At the r²SCAN level, an O atom (bonded to 1 In and 2 Ga; 4.00 Å from the defect) at an O vacancy (charge 0; the missing O was bonded to 1 In, 1 Ga and 2 Zn; nearest metals Ga at 1.7 Å, In at 1.8 Å, Zn at 2.5 Å, Zn at 2.6 Å and Ga at 3.4 Å) in a-InGaZnO₄ cooled at a rate of 270 × 10¹² K/s (remark: such values missed their lab check; a learned potential made the glass) shows a C_Q (e²qQ/h) of ¹⁷O of 5.23 MHz and an electric field gradient asymmetry parameter of 0.46.